Computed values

amorphous SiO2 with 4.1 OH per nm², band of the antisymmetric N-C stretch of CH3 bonded to N (the higher in wavenumber of 2 such; one mode per cell) at the reacting site after the step O-H* + SiMe2(NMe2)2 → O-SiMe(NMe2)2* + CH4, 1.5 nm² cell
functional: rev-vdW-DF2
remark: such values missed their lab check in r2SCAN+rVV10; one small patch, and a learned potential made the glass; the product may have lower forms
harmonic vibrational wavenumber ν̃: 1173 cm-1